DFT results

K2Pd2USe4 (C2/m); r2SCAN+rVV10; absolute local spin moment on U including SOC: 1.40 μ_B
La5Sn2OSe (P4/mmm), 119Sn nuclear gamma resonance (NGR) spectrum; r2SCAN+rVV10; tin isomer shift referenced to SnO2 or CaSnO3: 1.83 mm/s; Sn quadrupole splitting: -0.07 mm/s; electric field gradient Vzz at Sn: 0.84 ×10²¹ V/m²; tin electric field gradient (EFG) asymmetry parameter: 0.00